Compound  System  Method  Remark  Atomic charge of Ga from Bader analysis [e]  Σq_Bader over the ligands [e]  Outward displacement Δz of the gallium atom [angstrom]  d_min(Ga–surface) [angstrom]  Residual coordination number of the Ga atom to the surface
(010) surface of fluorinated β-Ga2O3, 11.6 F atoms/nm²  top Ga atom (originally bonded to 3 F and 2 O) carrying 3 SCH3 (the surface has 3 F fewer), 1.37 nm² surface cell  r2SCAN+rVV10  a state may be metastable; the surface is metastable, as it has a lower form  1.64  -1.00  0.21  1.90  2